Calculations on GaAs0.5625Sb0.4375/In0.5Al0.4375Ga0.0625P on Al0.0625Ga0.9375As(001) with HSE06+SOC yield a conduction band discontinuity ΔE$_c$ (positive if higher in In$_{0.5}$Al$_{0.4375}$Ga$_{0.0625}$P) of -1.39e-06 eV, a valence band discontinuity ΔE$_v$ (positive if higher in GaAs$_{0.5625}$Sb$_{0.4375}$) of 1.33 eV, a calculated bandgap of GaAs$_{0.5625}$Sb$_{0.4375}$ of 0.868 eV and a calculated bandgap of In$_{0.5}$Al$_{0.4375}$Ga$_{0.0625}$P of 2.20 eV.

Calculations on the interface of Al$_x$Ga$_{1-x}$N (x = 0.1875) with Al$_x$Ga$_{1-x}$N (x = 0.5625) (substrate: Al$_{0.1875}$Ga$_{0.8125}$N(10$\bar{1}$0)) with HSE06+SOC yield a conduction band discontinuity ΔE$_c$ (positive if higher in Al$_{0.5625}$Ga$_{0.4375}$N) of 0.390 eV, a calculated bandgap of Al$_{0.1875}$Ga$_{0.8125}$N of 3.62 eV and a calculated bandgap of Al$_{0.5625}$Ga$_{0.4375}$N of 4.25 eV.

Calculations on P63/mcm Ti5Si3(10-10) on F-43m AlSb(110) with r²SCAN+rVV10 with HSE06 band edges (remark: this method failed a lab check: a barrier's change between two metals on one substrate) yield a φ$_{Bn}$ of 1.10 eV and a φ$_{Bp}$ of 0.453 eV.

Calculations on AuBa on amorphous HfO2 with r²SCAN (remark: a learned potential made the glass) yield a work function Φ of the detached electrode of 2.32 eV and an unrelaxed work of adhesion of 2.06 J m-2.

With r²SCAN+rVV10, we obtain for antimony(0001) on top of cubic zinc sulfide (111)A, coincidence cell 2 (remark: this method failed a lab check: work of separation) an ideal work of separation (W$_{sep}$) of 0.332 J m-2.

Calculations on iridium oxide (110) on top of magnesium fluoride (110) with r²SCAN+rVV10 yield a closest atomic contact across the interface of 2.01 Å and an interface dipole of 0.0358 eV.

Calculations on Fm-3m CaS(100) on Amm2 KNbO3(100) with r²SCAN+rVV10 with HSE06 band edges yield a valence band discontinuity ΔE$_v$ (positive if higher in CaS) of 1.76 eV and a conduction band discontinuity ΔE$_c$ (positive if higher in CaS) of 1.87 eV.

With r²SCAN, we obtain for Ta solute in Cu a sensitivity of stacking-fault energy to solute concentration of -0.376 mJ/m² per at.%, a pure-metal stacking-fault energy of 51.1 mJ/m² and a volume change per solute atom of 7.86 Å3.

Calculations on F-43m BeSe(110) on P21/c As2Se3(010) with r²SCAN+rVV10 with HSE06 band edges yield a valence band discontinuity ΔE$_v$ (positive if higher in BeSe) of -0.548 eV and a conduction band discontinuity ΔE$_c$ (positive if higher in BeSe) of 0.823 eV.

With r²SCAN+rVV10, we obtain for vanadium nitride (100) on top of cobalt disilicide (110) an ideal work of separation (W$_{sep}$) of 1.71 J m-2, a closest atomic contact across the interface of 1.85 Å and a work function difference (VN minus CoSi$_2$) of -1.23 eV.

Calculations on strontium titanate (100) on top of InGaP$_2$(001) [zincblende (100)], coincidence cell 4 with r²SCAN+rVV10 yield an ideal work of separation (W$_{sep}$) of 1.37 J m-2, a closest atomic contact across the interface of 1.86 Å and an interface dipole of -0.414 eV.

With HSE06+SOC, we obtain for In0.5625Ga0.4375As/In0.1875Al0.4375Ga0.375As0.625Sb0.375 on InP(001) a conduction band discontinuity ΔE$_c$ (positive if higher in In$_{0.1875}$Al$_{0.4375}$Ga$_{0.375}$As$_{0.625}$Sb$_{0.375}$) of 0.738 eV, a valence band discontinuity ΔE$_v$ (positive if higher in In$_{0.5625}$Ga$_{0.4375}$As) of -0.141 eV, a calculated bandgap of In$_{0.5625}$Ga$_{0.4375}$As of 0.601 eV and a calculated bandgap of In$_{0.1875}$Al$_{0.4375}$Ga$_{0.375}$As$_{0.625}$Sb$_{0.375}$ of 1.20 eV.

With r²SCAN+rVV10 with HSE06 band edges, we obtain for the copper indium sulfide (110)/MgAs$_4$(100) interface a valence band discontinuity ΔE$_v$ (positive if higher in CuInS$_2$) of -0.450 eV and a conduction band discontinuity ΔE$_c$ (positive if higher in CuInS$_2$) of -0.664 eV.

Calculations on platinum(111) on top of NbIr$_3$(111) with r²SCAN+rVV10 yield an ideal work of separation (W$_{sep}$) of 5.14 J m-2, a closest atomic contact across the interface of 2.73 Å and a work function difference (Pt minus NbIr$_3$) of 0.533 eV.

Calculations on niobium arsenide (101) deposited on lithium antimonide (110), coincidence cell 3 with r²SCAN+rVV10 with HSE06 band edges (remark: this method failed a lab check: a barrier's change between two metals on one substrate) yield a φ$_{Bn}$ of 0.366 eV and a φ$_{Bp}$ of 0.663 eV.

With HSE06+SOC, we obtain for the interface of zinc selenide with magnesium sulfide (substrate: GaAs(001)) a conduction band discontinuity ΔE$_c$ (positive if higher in MgS) of 0.582 eV, a valence band discontinuity ΔE$_v$ (positive if higher in ZnSe) of 1.63 eV, a calculated bandgap of ZnSe of 2.32 eV and a calculated bandgap of MgS of 4.53 eV.